Simulation summary

Compound, Space group, Case, Method, Remark, Result
clean NiSi(010) slab (Miller indices referred to the Pnma cell with b shortest), -, "I atom (bonded to Si of the surface) of reacted SiH2I2 (split into SiH2 (on Ni and Si), I (on Ni) and I (on Si)), coverage 0.89 per nm²", r²SCAN on r²SCAN+rVV10 geometries, "the thin slab distorts; the surface is metastable, as it has a lower form; other products may be lower", "Bader atomic charge q(I) in the electronic ground state -0.49 e; Bader charge on I in the core-hole state, including the charge of the hole 0.01 e; number of electrons gained by the adsorbate on core-hole formation from Bader analysis, which overestimates the charge transfer 0.64"
adsorbate-free Cu (111) facet, -, "I atom (bonded to 3 Cu of the surface; one of 4 alike) of reacted GeI4 (split into GeI (on Cu) and 3 × I (on Cu)), coverage 1.14 per nm²", r²SCAN on r²SCAN+rVV10 geometries, other products may be lower, "Bader atomic charge q(I) in the electronic ground state -0.30 e; Bader charge on I in the core-hole state, including the charge of the hole 0.06 e; number of electrons gained by the adsorbate on core-hole formation from Bader analysis, which overestimates the charge transfer 0.75; spread of the I 3d5/2 initial-state shifts across like atoms (highest minus lowest) 0.27 eV"
"hydroxylated α-Al2O3(0001), with 15.3 bridging OH per nm²", -, "I atom (bonded to Zr; accepting 2 H bonds from O; one of 4 alike) of intact adsorbed ZrI4, coverage 0.73 per nm²", r²SCAN on r²SCAN+rVV10 geometries, -, "Bader atomic charge q(I) in the electronic ground state -0.57 e; Bader charge on I in the core-hole state, including the charge of the hole 0.07 e; number of electrons gained by the adsorbate on core-hole formation from Bader analysis, which overestimates the charge transfer 0.17; spread of the I 3d5/2 initial-state shifts across like atoms (highest minus lowest) 0.17 eV"
zinc selenide (ZnSe), "F-43m, no. 216", "substitutional I solute on the Se site at a coherent (111) twin boundary, a rotation twin, charge +1", r2SCAN meta-GGA, -, "net atomic charge of I from Bader analysis, site nearest the fault plane -0.45 e; shortest interatomic distance from I at the site adjacent to the fault plane (closest site) 2.788 Å; net atomic charge of I from Bader analysis, far from the fault -0.44 e; shortest interatomic distance to I at a site far from the fault 2.786 Å"
"SiO2(101) (α-cristobalite, single SiOH: 4.9 nm⁻²)", -, "I atom (bonded to Zr; one of 4 alike) of intact adsorbed ZrI4, coverage 0.61 per nm²", r²SCAN on r²SCAN+rVV10 geometries, -, "Bader atomic charge q(I) in the electronic ground state -0.47 e; Bader charge on I in the core-hole state, including the charge of the hole 0.14 e; number of electrons gained by the adsorbate on core-hole formation from Bader analysis, which overestimates the charge transfer 0.07; spread of the I 3d5/2 initial-state shifts across like atoms (highest minus lowest) 0.32 eV"
0.5 ML O(3-fold hollow)/Mo(110)-(2×1), -, "I atom (bonded to Si, and to Mo of the surface) of intact adsorbed SiH2I2, coverage 0.89 per nm²", r²SCAN on r²SCAN+rVV10 geometries, "at best metastable, as a reacted form is lower", "Bader atomic charge q(I) in the electronic ground state -0.46 e; Bader charge on I in the core-hole state, including the charge of the hole -0.01 e; number of electrons gained by the adsorbate on core-hole formation from Bader analysis, which overestimates the charge transfer 0.65"
"(2×2)-O/Ru(0001) (0.25 ML, hcp hollow)", -, "I atom (bonded to 3 Ru of the surface) of reacted HI (split into I (on Ru) and H (on Ru)), coverage 0.99 per nm²", r²SCAN on r²SCAN+rVV10 geometries, other products may be lower, "Bader atomic charge q(I) in the electronic ground state -0.10 e; Bader charge on I in the core-hole state, including the charge of the hole 0.13 e; number of electrons gained by the adsorbate on core-hole formation from Bader analysis, which overestimates the charge transfer 0.77"
zinc sulfide (ZnS), "F-43m, no. 216", "iodine replacing sulfur at the intrinsic stacking fault on the (111) plane, charge +1", r2SCAN meta-GGA, -, "net atomic charge of I from Bader analysis, site nearest the fault plane -0.43 e; shortest interatomic distance from I at the site adjacent to the fault plane (closest site) 2.731 Å; net atomic charge of I from Bader analysis, far from the fault -0.43 e; shortest interatomic distance to I at a site far from the fault 2.725 Å"